Simulation summary

LiGe2Br5 (space group Cm) was studied in r²SCAN+rVV10, where its magnetic moment equals 0.00 μB per atom.
TlTbTe2 (space group R-3m) was studied in r²SCAN+rVV10 (remark: 4f moments left out), where its magnetic moment equals 0.00 μB per atom.
antifluorite Mg$_{2}$Ge (space group #225) was studied in HSE06, where its magnetic moment equals 0.00 μB per atom.
Within r2SCAN, rhombohedral Al3 B5 (space group #166) is found to have a magnetic moment of 0.00 μB per atom.
cubic Nb1 V1 (space group #227) was studied in r²SCAN+D4, where its magnetic moment equals 0.00 μB per atom.
orthorhombic ordered GeSe$_{0.5}$S$_{0.5}$ (space group #26) was studied in r²SCAN+D4, where its magnetic moment equals 0.00 μB per atom.
hexagonal Cl1 Cs1 I2 (space group #194) was studied in HSE06+D3, where its magnetic moment equals 0.00 μB per atom.
monoclinic Ag1 Au2 Na3 Se3 (space group #11) was studied in r²SCANh, where its magnetic moment equals 0.00 μB per atom.
Within r²SCAN+rVV10, monoclinic H2 Hg1 O4 P1 (space group #14) is found to have a magnetic moment of 0.00 μB per atom.
Within r2SCAN, tetragonal Bi2 Ca1 Pd2 Ti1 (space group #122) is found to have a magnetic moment of 0.00 μB per atom.
cubic Te2 Zn1 (space group #205) was studied in r²SCAN+rVV10, where its magnetic moment equals 0.00 μB per atom.
Within r²SCAN0, wurtzite MgO (space group #186) is found to have a magnetic moment of 0.00 μB per atom.
cubic Al3 Ga2 Li1 O8 (space group #212) was studied in r2SCAN, where its magnetic moment equals 0.00 μB per atom.
tetragonal Pd4 Ta1 (space group #87) was studied in PBEsol, where its magnetic moment equals 0.00 μB per atom.
Within r2SCAN, CsBa5Ta3Nb3O18 (space group Pmm2) is found to have a magnetic moment of 0.00 μB per atom.
Within r2SCAN, cubic Gd3 N1 O3 (space group #214) is found to have a magnetic moment of 0.00 μB per atom.